Zn in an interstitial position in silicon-I (charge +1, spin 1/2, about Td symmetry, nucleus: Si with 4 Si at 2.35 to 2.36 Å, 4.83 Å from the atom with the most spin, mean of 4 alike) was studied in hybrid DFT (HSE06) (remark: probably depends on the cell's size), where its spin-up minus spin-down electron count in the atom's Voronoi cell equals 0.045 electrons, its local s-channel spin population (PAW-sphere projection) equals 0.007 electrons and its p-projected spin magnetization within the atom's PAW sphere equals 0.016 electrons. Within r2SCAN on HSE06 geometries, C on O's site in monoclinic HfO2 (space group P21/c) (charge -1, spin 1/2, on the O site with 4 Hf at a mean 2.20 Å, about C1 symmetry, nucleus: Hf with 6 O at 2.04 to 2.27 Å and 1 C at 2.27 Å, 2.27 Å from the atom with the most spin) (remark: this charge is never the stable one) is found to have a spin-up minus spin-down electron count in the atom's Voronoi cell of 0.091 electrons. Within DD-PBE0 on HSE06 geometries, F on the C site complexed with N in an interstitial position in 4H-silicon carbide (4H polytype, charge +1, spin 1/2, on the hexagonal site of C, about Cs symmetry, nucleus: Si with 3 C at 1.85 to 1.89 Å and 1 N at 1.86 Å, 1.86 Å from the atom with the most spin, mean of 2 alike) (remark: a lower, rearranged state exists) is found to have a spin-up minus spin-down electron count in the atom's Voronoi cell of -0.002 electrons.